First-principles data

* In-Ga-Zn oxide (amorphous, 3:1:1 metal atomic ratio), O atom (bonded to 1 In and 2 Ga; to 2 In and 2 Ga without the defect; 3.23 Å from the defect) at an O vacancy (charge 0; the missing O was bonded to 2 In and 1 Ga; nearest metals In at 1.4 Å, Ga at 1.8 Å, In at 2.9 Å, In at 3.3 Å and Zn at 3.5 Å): LAK on r²SCAN geometries (remark: such values missed their lab check; a learned potential made the glass; includes a lasting rearrangement of the glass) C_Q (e²qQ/h) of ¹⁷O 4.91 MHz
* OH-terminated α-cristobalite SiO<sub>2</sub>(101) with 4.9 single Si-OH groups per nm², band of the bend of OH bonded to Si (mixed with the Si-O stretch of OH bonded to Si; motion of the slab's own bonds; one mode per cell) at the reacting site before the step O-H* + GaMe3 → O-GaMe2* + CH4, 1.6 nm² per periodic cell: rev-vdW-DF2 (remark: not checked against measurements) out-of-plane IR intensity per cell 11 km/mol
* wurtzite GaN in P63mc, P on N's site next to a vacancy of Ga, net spin 1 μB at charge 0 and 0 μB at charge -1: DD-r²SCAN (remark: the same atoms are lower as another defect; it has rearranged away from the named sites; a lower electronic state was found; such values missed their lab check) energy released on relaxing charge state 0 from the equilibrium geometry of charge state -1 to its own 2.12 eV, energy released on relaxing charge state -1 from the equilibrium geometry of charge state 0 to its own 1.00 eV
* Ti in P6<sub>3</sub>/mmc, He bound to a monovacancy, He coordinated by 3 Ti: r2SCAN (remark: not checked against measurements) interstitial He–vacancy binding energy without zero-point correction (positive = attractive) 1.28 eV, E<sub>bind</sub>(He_i–vacancy) incl. ZPE (attraction positive) 1.33 eV